DFT results

When Al2SnSe (space group I-42d, No. 122) is calculated with WC, the formation energy per atom is -0.23 eV atom⁻¹.